DFT results

HSE06 gives a 2D slab of ordered Zr$_{0.5}$Ti$_{0.5}$SnS$_{4}$ (both in-plane lattice constants changed by +1.5%) an electron affinity χ of 6.16 eV. PBE predicts that lonsdaleite (C) ((0001) plane strained biaxially by -0.8%) has a hole eff. mass (directional harmonic avg.) of 0.459 m_0, an elastic strain energy of 3.109 meV atom⁻¹ and a direction-averaged in-plane stress σ$_{ip}$ (positive for tension) of -10.63 GPa. In experiments on C (diamond, Fd-3m), the hole mass is 1.1 m_e (single crystal, effective mass from Hall data, natural p-type, Hall measurements). rev-vdW-DF2 gives B$_{2}$NP (space group P-6m2) a Hill shear modulus of 42.73 GPa, a Young's modulus (Voigt–Reuss–Hill average) of 110.5 GPa, a stiffness matrix element C11 of 436.7 GPa, a stiffness matrix element C12 of 230.0 GPa, a stiffness matrix element C13 of -1.04 GPa and a stiffness matrix element C33 of 29.96 GPa. HSE06 predicts that KLaSn$_{2}$O$_{6}$ (space group P4/mmm) ((001) plane strained biaxially by +1.6%) has a computed direct gap E$_{g}$,dir of 3.474 eV. PBEsol gives Ba$_{2}$TiPbO$_{6}$ (space group Fm-3m) (remark: doubtful) a hole eff. mass (directional harmonic avg.) of 1.095 m_0. PET-MAD-S 1.6 (machine-learned potential) gives GaScAlInN4 (space group Cm) an atomic volume of 10.3 Å^3/atom. PBE+D3(BJ) predicts that antifluorite Mg2Sn (space group Fm-3m) (remark: doubtful) has a density of states N(E) averaged over approximately E$_{F}$ ± 0.2 eV of 0.086 states/eV per atom. PW91 predicts that ordered Ta$_{0.5}$Nb$_{0.5}$C (space group P-3m1) (remark: doubtful: it includes the strain energy of another functional's geometry) has an energy relative to the ordered P3m1 structure of 2.043 meV atom⁻¹. PBE predicts that PbCaTa$_{2}$O$_{6}$ (space group I-42m) has a density of states N(E) averaged over approximately E$_{F}$ ± 0.2 eV of 0.348 states/eV per atom. PET-OMAD-S (machine-learned potential) gives La$_{3}$Sn (space group Pm-3m) a lowest ω$_{opt}$(Γ) (< 0 if imaginary) of 67.84 cm⁻¹. SevenNet-l3i5 (machine-learned potential) predicts that pyrite-type HInO$_{2}$ (P213 before optimization) has a relative total energy (Pmn21 phase taken as zero) of 44.20 meV atom⁻¹. SevenNet-l3i5+D3(BJ) (machine-learned potential) predicts that ordered Sc$_{0.8}$Al$_{0.2}$N (space group R-3m) has a bulk modulus B$_{0}$ of 212 GPa.